{"formula": "RbC3O3", "sg": "C2/m", "case": "(201) surface", "xc": "r²SCAN+rVV10", "surface energy [J m⁻²]": 0.17}
{"formula": "KHg(OCN)3", "sg": "Pnma", "case": "(111) surface", "xc": "r2SCAN meta-GGA", "surface energy [J m⁻²]": 0.15}
{"formula": "tetragonal Cs2SnTe5", "sg": "No. 140", "case": "(110)-oriented surface", "xc": "r²SCAN+rVV10", "surface energy [J m⁻²]": 0.28}
{"formula": "monoclinic Ho2V2C3", "sg": "No. 12", "case": "(20-1)-oriented surface", "xc": "r2SCAN meta-GGA", "surface energy [J m⁻²]": 1.97}
{"formula": "orthorhombic Re3Fe13", "sg": "No. 38", "case": "(100)-oriented surface", "xc": "r2SCAN meta-GGA", "surface energy [J m⁻²]": 2.71}
{"formula": "rhombohedral ZnInAsSe", "sg": "No. 160", "case": "(01-18)-oriented surface", "xc": "r2SCAN meta-GGA", "surface energy [J m⁻²]": 0.47}
{"formula": "orthorhombic Ti3SnO8", "sg": "No. 65", "case": "(010)-oriented surface", "xc": "r²SCAN+rVV10", "surface energy [J m⁻²]": 0.95}
{"formula": "orthorhombic Y4AuTe3", "sg": "No. 65", "case": "(010)-oriented surface", "xc": "r²SCAN+rVV10", "surface energy [J m⁻²]": 0.75}
{"formula": "orthorhombic LiSc2O3", "sg": "No. 65", "case": "(001)-oriented surface", "xc": "r2SCAN meta-GGA", "surface energy [J m⁻²]": 1.15}
{"formula": "rhombohedral GaMoF6", "sg": "No. 148", "case": "(10-14)-oriented surface", "xc": "r²SCAN+U", "surface energy [J m⁻²]": 1.03}
{"formula": "TaNb12In3", "sg": "Pmmm", "case": "(001) surface", "xc": "r2SCAN meta-GGA", "surface energy [J m⁻²]": 2.11}
{"formula": "orthorhombic Hf2Zn3", "sg": "No. 63", "case": "(100)-oriented surface", "xc": "r2SCAN meta-GGA", "surface energy [J m⁻²]": 1.89}
{"formula": "cubic LiMg3Pb2", "sg": "No. 224", "case": "(111)-oriented surface", "xc": "r2SCAN meta-GGA", "surface energy [J m⁻²]": 0.50}
{"formula": "cubic cobalt arsenic sulfide", "sg": "No. 198", "case": "(100)-oriented surface, spin-restricted", "xc": "r2SCAN meta-GGA", "surface energy [J m⁻²]": 1.17}
{"formula": "In4S", "sg": "I4/m", "case": "(310) surface", "xc": "r²SCAN+rVV10", "surface energy [J m⁻²]": 0.30}
{"formula": "cubic KMgBO3", "sg": "No. 198", "case": "(210)-oriented surface", "xc": "r2SCAN meta-GGA", "surface energy [J m⁻²]": 0.80}
{"formula": "rhombohedral BiMg2FeO6", "sg": "No. 146", "case": "(01-12)-oriented surface", "xc": "r2SCAN meta-GGA", "surface energy [J m⁻²]": 0.89}
{"formula": "BiZr2O2", "sg": "I4/mmm", "case": "(001) surface", "xc": "r2SCAN meta-GGA", "surface energy [J m⁻²]": 0.89}
{"formula": "cubic Li4MgPd6Ag4Si16", "sg": "No. 216", "case": "(100)-oriented surface", "xc": "r2SCAN meta-GGA", "surface energy [J m⁻²]": 0.96}
{"formula": "MnCo3Si4", "sg": "R3", "case": "(01-12) surface", "xc": "r2SCAN meta-GGA", "surface energy [J m⁻²]": 1.92}
{"formula": "double perovskite La2NiTiO6", "case": "(10-1)-oriented surface", "xc": "r²SCAN+U", "surface energy [J m⁻²]": 1.33}
{"formula": "Sr5Mo2N7", "sg": "P-1", "case": "(101) surface", "xc": "r²SCAN+rVV10", "surface energy [J m⁻²]": 1.00}
{"formula": "Pt3AuBi8", "sg": "R-3", "case": "(01-12) surface", "xc": "r2SCAN meta-GGA", "surface energy [J m⁻²]": 0.68}
{"formula": "CaAg10Zn2", "sg": "Fmmm", "case": "(021) surface", "xc": "r2SCAN meta-GGA", "surface energy [J m⁻²]": 0.98}